amorphous SiO2 with 4.1 F per nm², etch step (*O)3SiF + CHF3(g) → (*O)2SiF2 + *OCHF2 (CHF3 breaking the Si-O back bond), at the Si that starts bonded to F at 1.56, O at 1.61, O at 1.62 and O at 1.64 Å, whose 1.64 Å bond breaks, 1.45 nm² cell by HSE06-D3(BJ)//r²SCAN+rVV10 with a ωB97M-V cluster correction (remark: r2SCAN+rVV10 missed its lab check on barriers; a lower path may exist; one patch of a glass that a learned potential made; one site of one small amorphous model; the surface is metastable, as it has a lower form) => activation barrier (from the adsorbed state) 3.04 eV, transition-state energy (relative to the separated reactants) 2.72 eV, reverse barrier 4.00 eV, overall barrier (largest rise from any state to a later one) 3.04 eV
Ge(100)-(2×1):H,SH in which every dimer carries one SH and one H and every SH sits on the same side of the row, etch step (*Ge)2(*GeH)Ge(SH) + HF(g) + H2O(g) → (*Ge)2GeF(SH) + *GeH2 + H2O(g) (HF breaking the Ge-Ge dimer bond, with H2O as the proton's relay), site Ge starting with bonds to S at 2.26 Å and to Ge at 2.45, 2.46, 2.50 Å, 1.28 nm² cell by rev-vdW-DF2//r²SCAN+rVV10 (remark: r2SCAN+rVV10 missed its lab check on barriers) => activation barrier (from the adsorbed state) 1.42 eV, transition-state energy (relative to the separated reactants) 0.39 eV, reverse barrier (from the adsorbed products) 0.94 eV
β-Si3N4(0001) with 6.0 NH2 and 6.0 NH per nm², reaction Ta-N-H* + AlCl3 → Ta-N-AlCl2* + HCl (next cycle's ligand exchange; following N-H* + TaCl5 → N-TaCl4* + HCl and then N-TaCl4* + NH3 → N-TaCl3(NH2)* + HCl and then N-TaCl3(NH2)* + NH3 → N-TaCl2(NH2)2* + HCl and then N-TaCl2(NH2)2* + NH3 → N-TaCl(NH2)3* + HCl and then N-TaCl(NH2)3* + NH3 → N-Ta(NH2)4* + HCl; the grafted Ta is bonded to one NH of the surface), 1.50 nm² cell by rev-vdW-DF2//r²SCAN+rVV10 (remark: r2SCAN+rVV10 missed its lab check on barriers; a higher saddle may lie on the way; a lower path may exist) => activation barrier (from an intermediate) 1.28 eV, transition-state energy (relative to the separated reactants) -1.40 eV, reverse barrier (from the adsorbed products) 0.98 eV
bare anatase TiO2(101), reaction AlMe3 → AlMe2* + Me* (dissociative adsorption), 1.16 nm² cell by rev-vdW-DF2//r²SCAN+rVV10 (remark: r2SCAN+rVV10 missed its lab check on barriers) => activation barrier (from the adsorbed state) 0.34 eV, transition-state energy (relative to the separated reactants) -1.08 eV, reverse barrier 0.49 eV
chlorinated α-Al2O3(0001) carrying 5.1 terminal Cl and 5.1 μ-OH groups per nm², reaction O-H* + AlCl3 → O-AlCl2* + HCl (first ligand exchange), computational cell spanning 1.37 nm^2 by r²SCAN+rVV10 (remark: this method missed its lab check on barriers; a higher saddle may lie on the way) => activation barrier (from the adsorbed state) 1.71 eV, transition-state energy (relative to the separated reactants) 0.97 eV, reverse barrier (from the adsorbed products) 1.29 eV, overall barrier (largest rise from any state to a later one, desorption included) 1.71 eV
Si(110) covered by 1 ML H (one per top Si atom), etch step OH(g) → OH (on the site's own Si and its neighbour Si), with the surface's Si-Si parted (the first reaction of OH• near the Si-Si back bond of (*Si)(*SiH)2Si(OH)), in-plane supercell area: 1.25 nm2 by rev-vdW-DF2//r²SCAN+rVV10 (remark: r2SCAN+rVV10 missed its lab check on barriers; a barrierless path may exist; a lower path may exist; another bond may react more easily; semilocal DFT tends to lower or remove radicals' barriers) => activation barrier (from the start of the path) 0.15 eV, transition-state energy (relative to the separated reactants) -2.04 eV, reverse barrier 0.14 eV
glassy HfSiO4, reaction Si-O + CH3OH → Si-OCH3 + H-O of one molecule with one Si-O bond, at one 1.59 Å bond selected for low product energy, attacked Si coordinated by 4 O, leaving O by 1 Si and 1 Hf, Si–O–Hf angle 103° by PBE0-D3(BJ) on r²SCAN+rVV10 geometries (remark: barely checked against measurements; a learned potential made the glass; other bonds change too; probably about 0.2 eV too low, to judge by coupled cluster on molecules; the search is unsure in glasses with a metal; includes the molecule's move from another atom, where it may react more easily; leaves out any barrier to the bond's final parting) => activation barrier (from the molecule's lowest state beside the bond) 0.59 eV
clean GaAs (110), reaction Mg(C5H5)2(g) → MgC5H5* + C5H5* (dissociative adsorption; MgC5H5 goes to the Ga atom and C5H5 to the As atom) at two top atoms that face each other across a trough (bare Ga and bare As), 1.35 nm² simulation cell by RPBE//r²SCAN+rVV10 (remark: r2SCAN+rVV10 missed its lab check on barriers; a lower path may exist) => activation barrier (largest rise from a minimum to a saddle) 2.14 eV, transition-state energy (relative to the separated reactants) 2.45 eV, reverse barrier 0.46 eV, overall barrier (largest rise from any state to a later one) 2.45 eV
bare monoclinic ZrO2(001) slab, etch step *Zr + *OH + HBr(g) → *Zr-Br + H2O(g) (HBr turning OH into H2O; once the site has reacted with 1 HBr), lateral cell size: 1.07 nm² by r²SCAN+rVV10 (remark: not checked against measurements; a lower path may exist; the barrier may be largely the molecule's release from another site; the path doesn't form the gaseous product; the surface is metastable, as it has a lower form) => activation barrier (from the adsorbed state) 0.71 eV, transition-state energy (relative to the separated reactants) 0.20 eV
otherwise clean Si(001)-2×1, with its top layer of Ge, reaction SiHCl* → SiCl* + H* (decomposition of an adsorbed fragment; the group's H moves to a surface Ge atom that is bonded to its site) bridging neighbouring atoms of two dimers in one row (Ge and Ge), 2.36 nm² cell by HSE06-D3(BJ)//r²SCAN+rVV10 (remark: r2SCAN+rVV10 missed its lab check on barriers; the reference surface relaxed to a lower form) => activation barrier 1.03 eV
(100) surface of HfF4, ligand transfer F* + Ga(CH3)3 → CH3* + GaF(CH3)2, which hands CH3 to a top Hf atom (originally bonded to 6 F), in-plane supercell area: 1.52 nm2 by r²SCAN+rVV10 (remark: this method missed its lab check on barriers; a lower path may exist) => activation barrier (from the adsorbed state) 0.16 eV, transition-state energy (relative to the separated reactants) -0.91 eV, reverse barrier (from the adsorbed products) 0.21 eV